* Si-Si oxidation in SiF3-Si(SiH3)(GeH3)2 (SiGe model cluster) by H2O2(aq), 3 more waters included explicitly, 1 mol dm⁻³ etchant, oxidation proceeds stepwise: ωB97M-V/C-PCM//B3LYP-D4 (remark: this method missed its lab check; the change with temperature is unreliable) log10 of the Eyring rate per bond in s⁻¹ (80 °C, 1 mol/L of etchant) -0.1
* amorphous mixed oxide of indium, gallium and zinc in the atomic proportions 5:1:3, In atom (bonded to 5 O; 3.95 Å from the defect) at an O vacancy with one H 3.7 Å away (charge +1; as H on metal; the missing O was bonded to 3 In and 1 Zn; the metals nearest to the vacant site are Zn at 1.6 Å, In at 2.1 Å, In at 2.6 Å, Zn at 3.0 Å and In at 3.0 Å): r²SCAN (remark: such values missed their lab check, which had only other elements; a learned potential made the glass) quadrupole coupling C_Q of ¹¹⁵In 218 MHz, field-gradient asymmetry η 0.83
* Mo in Im-3m, ordered alloy formed by replacing 1 out of every 16 Mo atoms with S, modeled as electrically neutral Mo15S in a P4mm cell: r²SCAN mean lattice constant a (of the host's cell) 3.150 Å, mean lattice constant b (of the host's cell) 3.146 Å, mean lattice constant c (of the host's cell) 3.146 Å
* bare, unpassivated (110) RuAl, Cl atom (bonded to Al and 2 Ru of the surface; one of 2 alike) of reacted NbCl5 (split into Cl3Nb (on Al and Ru) and 2 × Cl (on Al and Ru)), θ = 1.00 nm⁻²: PBEsol ΔSCF on r2SCAN+rVV10 geometries (remark: not checked against measurements; other products may be lower) core-level Cl 2p3/2 binding-energy shift (relative to Cl bonded to Nb in gaseous NbCl5, a mean over 5 such atoms, after adding the adsorbate-free surface's work function) -2.11 eV
* 3C-SiC, (P_Si + H_i) complex, 3C polytype, defect charge 0, C_3v-symmetric configuration: r²SCAN (remark: the defect has a further local mode, which wasn't calculated) bond length P-H (at the defect) 1.750 Å, net spin moment 0 μB
* bare hexagonal La2O3(0001), band of the antisymmetric C-H stretch of CH3 bonded to N (the higher in wavenumber of 2 such; one mode per cell) at the reacting site after the step SiMe3(NMe2) → SiMe3* + NMe2*, 1.2 nm² cell: GGA-PBEsol (remark: not checked against measurements; the product may have lower forms) infrared intensity (per cell, field normal to the surface) 6.6 km/mol
* H-Ge(111) surface with each top Ge atom singly terminated, etch step (*Ge)SiHF2 → *GeH + SiF2(g) (SiF2 leaving), in-plane cell area of 1.25 nm²: r2SCAN+rVV10 length of the new Ge-H bond in the product 1.54 Å
* the gas-phase protolysis SiHI2N(CH3)2 + HI → SiI3N(CH3)2 + H2: ωB97X-D3(BJ) activation entropy at 298 K and 1 bar (from separated reactants, singlet path) -157.0 J/(mol K), zero-point contribution to the activation enthalpy (from separated reactants, singlet path) 3.0 kJ/mol
* gaseous AlHMe, name: hydrido(methyl)aluminium: binary-encounter-Bethe (BEB) theory on G0W0 levels//ωB97X-D3(BJ) (remark: not checked against measurements) total electron-impact ionization cross section at 8 eV 0.0638 Å², total electron-impact ionization cross section at 10 eV 0.482 Å², total electron-impact ionization cross section at 12 eV 1.02 Å², total electron-impact ionization cross section at 15 eV 2.08 Å², total electron-impact ionization cross section at 20 eV 4.02 Å², total electron-impact ionization cross section at 30 eV 6.24 Å²
* a-InGaO (In:Ga = 1:5), O atom (of a hydroxyl; neighbours Ga at 1.87 Å (which has 5 O), In at 2.19 Å (6 O); H at 1.040 Å; 1.04 Å from the defect) at interstitial H (charge +1; as a hydroxyl; nearest metals Ga at 2.3 Å, Ga at 2.5 Å, In at 2.5 Å, Ga at 2.6 Å and Ga at 3.0 Å): r2SCAN with half a core hole (remark: such values missed their lab check; a learned potential made the glass) shift of the onset of the O K-edge absorption (relative to the same atom without the defect) 0.58 eV, shift of the centroid of the O K-edge absorption (relative to the same atom without the defect) 1.35 eV
* pristine Pt(111), C atom (in C3NiO3; bonded to O and Ni) of the adsorbed product of the step Ni(CO)4 → Ni(CO)3* + CO*, θ = 0.94 nm⁻²: PBEsol ΔSCF on r2SCAN+rVV10 geometries (remark: its lab check passed, but had no case like this; the program warned about the relaxation's electronic state; the product may have lower forms) core-level C 1s binding energy (from the Fermi level, calibrated to one measured line) 286.06 eV
* amorphous In-Zn oxide (In:Zn = 1:3), Zn atom (bonded to 4 O; 3.19 Å from the defect) at an O vacancy (charge +2; the missing O was bonded to 2 In and 2 Zn; nearest metals Zn at 2.3 Å, Zn at 2.4 Å, In at 2.5 Å, In at 2.6 Å and Zn at 2.9 Å): r²SCAN (remark: not checked against measurements; a learned potential made the glass; without the cell's charged background, about 0.2 eV higher per unit of positive charge; with the core hole its sign may differ) initial-state Zn 1s binding-energy shift (relative to its element's mean in the defect-free film) 0.01 eV, initial-state Zn 1s binding-energy shift (relative to the same atom without the defect) 0.18 eV
* HfO2 in Pca21, Ta on Hf's site next to Zr on Hf's site, charge -1, spin 1, about C1 symmetry, nucleus: O with 2 Hf at 2.11 to 2.15 Å, 1 Ta at 2.18 Å and 1 Zr at 2.24 Å, 2.18 Å from the atom with the most spin: r2SCAN on HSE06 geometries (remark: the electron may be partly the host's own; in a test radical the isotropic part was over 25% off the all-electron value) isotropic ¹⁷O hyperfine coupling a -3.20 MHz, axial ¹⁷O hyperfine coupling b (A∥ = a + 2b) 2.04 MHz
* a-GaZnO (Ga:Zn = 1:1), Zn atom (bonded to 3 O and 1 H; to 3 O without the defect; 1.69 Å from the defect) at an O vacancy holding two H (charge +2; as one H on metal and a hydroxyl; the missing O was bonded to 2 Ga and 1 Zn; nearest metals Zn at 1.7 Å, Ga at 1.8 Å, Ga at 3.0 Å, Ga at 3.1 Å and Ga at 3.6 Å): r²SCAN (remark: not checked against measurements; a learned potential made the glass; includes a lasting rearrangement of the glass; without the cell's charged background, about 0.2 eV higher per unit of positive charge; with the core hole its sign may differ) initial-state Zn 1s binding-energy shift (relative to its element's mean in the defect-free film) 1.45 eV, initial-state Zn 1s binding-energy shift (relative to the same atom without the defect) 0.68 eV
* ZnInGaO4 in R3m, Nb_In, ordered approximant, net defect charge +2 e, 1×10²⁶ defects/m³, e-ph scattering omitted: r2SCAN + T-matrix and Boltzmann transport (remark: this method missed its lab check on dopants that give free carriers; the defect's scattering is probably a little low; the change in the bonds probably reaches beyond the atoms calculated; the real, disordered material conducts heat much less well) mean phonon-defect scattering rate (1 THz) 0.37 ns⁻¹, mean phonon-defect scattering rate (1.5 THz) 2.6 ns⁻¹
* rutile SnO2, (Al_Sn + Al_Sn) complex, charge -1, spin 1/2, about Cs symmetry, nucleus: Al with 6 O at 1.89 to 2.11 Å, part of the defect, 2.11 Å from the atom with the most spin: HSE quadrupole coupling eQVzz/h of ²⁷Al -3.49 MHz, field-gradient asymmetry η 0.77, net spin on the atom (in its Voronoi cell) -0.007 electrons, net s spin on the atom (in its PAW sphere) -0.002 electrons, net p spin on the atom (in its PAW sphere) -0.003 electrons, net d spin on the atom (in its PAW sphere) -0.001 electrons
* near-interfacial V_O in an amorphous ZrO2/SiO2 bilayer, both layers amorphous, distance to interface 2 = 2.7 Å, in a-SiO2, Si coordination number 2: r²SCAN (remark: one site in one model; not converged with the cell's size; the same calculation in HSE06 missed its lab check) transition level above valence band of amorphous ZrO2 (+2/0) 2.16 eV
* α-cristobalite SiO2 (101) with a trimethylsiloxy grafting density of 2.4 nm⁻² and a surface OH density of 2.4 nm⁻², intact adsorbed Hf(NEt2)4, θ = 0.61 nm⁻²: r2SCAN on r2SCAN+rVV10 geometries (remark: one of several forms of this termination) shift of the vacuum level by the adsorbate (relative to the adsorbate-free surface) 0.11 eV
* H-Si(111) surface with each top Si atom singly terminated, etch step (*Si)GeI3 + H2O(g) → *SiH + GeI3(OH)(g) (H2O breaking the last Ge-Si back bond), in-plane cell area of 1.15 nm²: transition-state theory on rev-vdW-DF2//r2SCAN+rVV10 (remark: r2SCAN+rVV10 missed its lab check on barriers; a lower path may exist; a structure isn't fully relaxed) log10 of the rate of crossing the barrier in s⁻¹ (from the gas at 1 Torr, per free site, 25 °C) -28.3, log10 of the rate of crossing the barrier in s⁻¹ (from the gas at 1 Torr, per free site, 250 °C) -15.0, log10 of the rate of crossing the barrier in s⁻¹ (from the gas at 1 Torr, per free site, 600 °C) -7.8, log10 of the rate constant of crossing the barrier in s⁻¹ (from the adsorbed state, 25 °C) -23.2, log10 of the rate constant of crossing the barrier in s⁻¹ (from the adsorbed state, 250 °C) -8.6
* sapphire (Al2O3), Sc_Al, charge +1, spin 1/2, about C1 symmetry, nucleus: O with 3 Al at 1.86 to 2.01 Å, with the most spin: DD-PBE0 on HSE06 geometries isotropic ¹⁷O hyperfine coupling a -53.6 MHz, axial ¹⁷O hyperfine coupling b (A∥ = a + 2b) -105 MHz, quadrupole coupling eQVzz/h of ¹⁷O -11.5 MHz, net spin on the atom (in its Voronoi cell) 0.657 electrons
* single interstitial Ga atom in a-Al3O3N, EF = (E_VBM + E_CBM)/2: r2SCAN+rVV10 on r2SCAN geometries (remark: not checked against measurements; a learned potential made the glass) most stable charge state 1 e
* BN in F-43m, (Mg_B + Si_B) complex, charge +1, spin 1/2, about Cs symmetry, nucleus: N with 3 B at 1.53 to 1.54 Å and 1 Mg at 1.84 Å, with the most spin: HSE principal ¹⁴N hyperfine value (smallest in size) 1.59 MHz, principal ¹⁴N hyperfine value (middle in size) 1.62 MHz, principal ¹⁴N hyperfine value (largest in size) 83.3 MHz, core-polarization part of the isotropic ¹⁴N hyperfine coupling -27.2 MHz
* ordered Hf0.5Zr0.5O2 in Pc, (Sc_Hf + Sr_Hf) complex, ordered alloy, lowest-energy configuration for each charge state: r²SCAN (remark: the pair may not be bound; not checked against measurements) relaxation volume (charge -3, Fermi level at the valence band top) 16.8 Å³, relaxation volume (charge -3, Fermi level at the conduction band bottom) 10.6 Å³, slope of the formation energy with tensile biaxial strain in the (001) plane (charge -3, Fermi level at the valence band top) -262 meV/%, slope of the formation energy with tensile strain under uniaxial stress along [100] (charge -3, Fermi level at the valence band top) -10 meV/%
* NiSi in Pnma, Ir diffusion by exchange with a vacancy, substitutional on the Ni site, paired with a Ni vacancy, b < a < c setting, chemical potentials limited by the elemental phases or spontaneous vacancy formation, competing compounds neglected: PBEsol on r2SCAN geometries (remark: the same calculation in r2SCAN missed its lab check; diffusion in real samples may be far faster) activation energy of diffusion with equilibrium vacancies (Ni-rich) 4.80 eV, activation energy of diffusion with equilibrium vacancies (Si-rich) 3.62 eV
* zinc blende GaN with Sr on 16.7% of the cation sites and Sn on 16.7% of the cation sites, stress-free, one quasi-random Ga32Sr8Sn8N48 cell: r2SCAN+rVV10 effective coordination number of Ga 3.9, mean bond length of Ga 1.964 Å, effective coordination number of Sn 4.0, mean bond length of Sn 2.083 Å, effective coordination number of Sr 4.0, mean bond length of Sr 2.413 Å
* cubic BAs, Fe_i, defect charge +1, spin magnetic moment 3 μB: GGA-PBEsol (remark: its small supercell probably lowers the symmetry; rough, as its electronic state depends on the k-points; sensitive to a small gap between the defect's levels) on-site force constant of Fe (softest direction) 8.3 eV/Å², on-site force constant of Fe (intermediate direction) 9.1 eV/Å², on-site force constant of Fe (stiffest direction) 13.6 eV/Å²
* amorphous In-Ga-Zn oxide (In:Ga:Zn = 5:1:6), O atom (bonded to 2 In and 2 Zn; to 3 In and 1 Zn without the defect; 3.18 Å from the defect) at an O vacancy holding one H (charge -1; as H on metal; the missing O was bonded to 4 Zn; nearest metals Zn at 1.8 Å, Zn at 1.9 Å, Zn at 2.1 Å, Zn at 2.1 Å and Ga at 3.5 Å): LAK on r2SCAN geometries (remark: such values missed their lab check; a learned potential made the glass; it may ionize in a larger cell; metals trap two of the electrons, and in HSE06 such forms are almost never as stable as charge +1) quadrupole coupling C_Q of ¹⁷O -2.47 MHz
* W segregant at the N-terminated Cu(111)/TiN(111) coincidence interface, one impurity atom per 0.66 nm², near-coincidence match of 4:3 surface cells, in-plane rotation 30°, misfit accommodated by straining TiN -2.4% and -2.4%: GGA-PBEsol (remark: the same calculation in r2SCAN missed its lab check; an idealized interface, with no sites tried inside the TiN; the two sides sheared, so it depends on the coverage) Rice-Wang change in the work of separation per solute atom (negative if embrittling) (solute on the TiN fracture surface) -1.09 eV
* fluorite CaF2, (Na_Ca + H_i) complex, C2v-symmetric defect, net charge 0: r²SCAN mean distance from H to 2 F neighbours (for the defect's H) 1.132 Å, distance H···F (to the nearest acceptor that the defect's H faces) 1.132 Å, bond length Na-H (at the defect) 2.171 Å, net spin moment 0 μB
* zinc-blende GaP in F-43m, Pd_Ga, total spin moment of 2 μB in the -1 charge state and 1 μB in the -2 charge state: DD-r2SCAN (remark: the spin is unsure) transition level above valence band (-1/-2) 1.47 eV, transition level below conduction band (-1/-2) 0.88 eV
* elementary step MoH2(ads) + H(ads) → MoH(ads) + H2(ads) on the Si-terminated (110) surface of Mo5Si3: r2SCAN+rVV10//rev-vdW-DF2 (remark: this method puts whole depositions too far uphill) reaction energy (each species adsorbed separately) 1.07 eV
* ordered Ga0.875Al0.125As in F-43m, Mo_Al, chemically ordered alloy: DD-RSH-CAM distance from the Mo atom to its nearest neighbour, As (charge 0) 2.48 Å, displacement of the Mo atom from the lattice site (charge 0) 0.08 Å, distance from the Mo atom to its nearest neighbour, As (charge -1) 2.42 Å, displacement of the Mo atom from the lattice site (charge -1) 0.02 Å